the reaction Al(iPr-amd)(CH3)2* → Al(CH3)2* + iPr-amd* on Cu(111) (iPr-amd: N,N'-diisopropylacetamidinate) was studied in rev-vdW-DF2 (remark: this method missed its lab check), where its activation energy from the adsorbed reactant equals 0.85 eV and its E$_a$,app (from the gas-phase reactant) equals -0.09 eV.
Within r2SCAN+rVV10, Gd-substituted wurtzite AlN (16.7% cation-site substitution) ((0001) film under -3% biaxial strain, one quasirandom Al$_{40}$Gd$_8$N$_{48}$ supercell, lowest of the unconstrained polarization-reversal paths found, 48 f.u. reversed) (remark: 4f levels left out) is found to have an average volume per cation in the transition-state structure of 22.71 Å3, a ratio of lattice constants c/a at the transition state of 1.709 and a calculated band gap E$_g$ (at the transition state) of 3.15 eV.
One H2O molecule in silicon-rich hydrogenated amorphous silicon nitride (SiN:H) with 13% H (modelled as Si52N56H16) was studied in transition-state theory on r2SCAN+rVV10 (remark: not checked against measurements; the glass is a bond-switching model; for the intact gas, which may also react with the glass; may be too low, as a cell with no path isn't counted; uncertain by an order of magnitude or more; a real film may be far more permeable), where its log10 of the permeability in mol/(m s Pa) (dilute gas, 200 °C, median from one cell) equals -61.6 and its log10 of the permeability in mol/(m s Pa) (dilute gas, 400 °C, median from one cell) equals -48.2.
a single-atom Se adsorbate on free-standing puckered SnSe monolayer was studied in r2SCAN+rVV10 with spin–orbit coupling (remark: such values missed their lab check), where its charge-state transition level (0/2+) referenced to the VBM equals -0.30 eV, its charge-state transition level (0/2+) under the CBM equals 1.60 eV, its CTL (+2/0) w.r.t. vacuum equals -4.95 eV, its charge-state transition level (2-/0) referenced to the VBM equals 0.93 eV, its charge-state transition level (2-/0) under the CBM equals 0.37 eV and its CTL (0/-2) w.r.t. vacuum equals -3.71 eV.
Within r2SCAN, Fe on Si's site in diamond cubic Si (Fd-3m) (net spin 3 μB at charge +1 and 4 μB at charge 0) (remark: the spin is unsure; the carrier changes its orbital on the way; such barriers missed their lab check, and real ones can be far lower) is found to have a classical barrier for hole capture at charge state 0 (configuration-coordinate diagram) of 0.01 eV and a Marcus barrier for hole capture in charge state 0 of 0.00 eV.
Within LAK on r2SCAN+rVV10 geometries, 2H-MoSe$_2$ (P63/mmc) substitutionally doped with niobium to 5.0×10²⁰ cm⁻³ (3.12% of the molybdenum sites) (bulk layered material, ordered neutral dopants, lattice constants fixed at pristine r2SCAN+rVV10 values, SOC neglected) (remark: not checked against measurements) is found to have a doping-induced valence band edge shift (aligned at the host cores) of 0.057 eV, an unfolded spectral weight of the valence band maximum of 97 %, a Nb character of the VBM of 2.8 %, a CBM energy of the doped crystal relative to the pristine CBM, after alignment at the host cores of 0.026 eV, a remaining spectral weight at the bottom of the conduction band of 98 % and a niobium character of the conduction band edge of 0.6 %.
Within r2SCAN+rVV10, the etch step *MoO2F + *F → MoO2F2(g) (the Mo is an adatom, and takes F from the terrace) on Mo(110) with 3.6×10¹⁴ F/cm² on its terrace (A = 1.12 nm² per surface cell) is found to have a q$_{TS}$(F) of the reacting atom (Bader) of -0.72 e.
the aqueous cleavage of the Si-Ge bond of Si(SiH3)2(OH)-GeH3 (a cluster model of SiGe) by F⁻ (3 further explicit waters, etchant at 1 mol/L, an alternative to the lowest path found, direct path with no adduct) was studied in ωB97M-V/C-PCM//B3LYP-D4 (remark: this method missed its lab check; ωB97M-V's barriers for Ge and SiGe are far above those from measured etch rates), where its Δ‡G at 25 °C (greatest increase from the reactants or any preceding local minimum) equals 53.4 kJ mol⁻¹.